SOGGA predicts that Ta5Mn4Ir (P4/mmm) (remark: doubtful: the average over energy may be far from the value at the Fermi level itself, and can even change the other way) has an electronic density of states near the Fermi level (within about 0.2 eV) of 0.680 states/eV per atom. DFT-PBEsol gives CaO4 (C2/c) an electronic density of states near the Fermi level (within about 0.2 eV) of 0.845 states/eV per atom. rev-vdW-DF2 predicts that LuNi3Si2 (P6/mmm) has an electronic density of states near the Fermi level (within about 0.2 eV) of 0.674 states/eV per atom. vdW-DF-cx predicts that Nb2CO2 (R-3m) has an electronic density of states near the Fermi level (within about 0.2 eV) of 0.198 states/eV per atom. DFT-PBEsol predicts that Mo2IrCu2Pt3 (Pmm2) has an electronic density of states near the Fermi level (within about 0.2 eV) of 0.872 states/eV per atom, a G_Hill of 88.93 GPa, a Hill-averaged Young's modulus of 240.6 GPa, a Hill-averaged Poisson ratio of 0.352, a vL (polycrystal) of 4.924 km/s and an aggregate shear-wave velocity VS of 2.350 km/s. DFT-PBEsol gives Co2Sb3 (R-3c) (constrained to the Mo2Sb3 lattice) an electronic density of states near the Fermi level (within about 0.2 eV) of 0.899 states/eV per atom. DFT (LDA) gives B2 PdAl (Pm-3m) (-0.8% biaxial strain in the (001) plane) an electronic density of states near the Fermi level (within about 0.2 eV) of 0.311 states/eV per atom and a mean Fermi velocity ⟨vF⟩ of 10.51 10⁵ m/s. r2SCAN+rVV10 gives Sr3NiO (Pm-3m) an electronic density of states near the Fermi level (within about 0.2 eV) of 0.523 states/eV per atom. mBEEF predicts that Hf3GeO (Cmcm) has an electronic density of states near the Fermi level (within about 0.2 eV) of 0.281 states/eV per atom. MS2 predicts that Ir2Te (P63/mmc) (on the lattice of Pt2Te) has an electronic density of states near the Fermi level (within about 0.2 eV) of 1.255 states/eV per atom. rev-vdW-DF2 predicts that Ni2CuSn (Fm-3m) has an electronic density of states near the Fermi level (within about 0.2 eV) of 0.529 states/eV per atom and a mean Fermi velocity ⟨vF⟩ of 6.356 10⁵ m/s. DFT-PBEsol predicts that Mn4NiGa5 (P4/mmm) (constrained to the Mn4NiAl5 lattice) has an electronic density of states near the Fermi level (within about 0.2 eV) of 0.481 states/eV per atom, a spin polarization near the Fermi level of -27.23 % and a largest local magnetic moment (spin contribution) of 2.333 μB. DFT-PBEsol gives MgIrF6 (R-3) an electronic density of states near the Fermi level (within about 0.2 eV) of 0.896 states/eV per atom, a spin polarization near the Fermi level of -97.56 %, a G_Hill of 24.83 GPa, a Hill-averaged Young's modulus of 55.45 GPa, a c11 of 48.83 GPa and a c12 of -7.79 GPa. hybrid DFT (HSE06) gives HfNbSe2Te2 (C2/m) an electronic density of states near the Fermi level (within about 0.2 eV) of 0.335 states/eV per atom. BEEF-vdW predicts that Ag3Sn4 (P-3m1) (remark: doubtful: the average over energy may be far from the value at the Fermi level itself, and can even change the other way) has an electronic density of states near the Fermi level (within about 0.2 eV) of 0.416 states/eV per atom. LDA+U+SOC predicts that LaLuNi4Ga2 (P-6m2) has an electronic density of states near the Fermi level (within about 0.2 eV) of 0.581 states/eV per atom.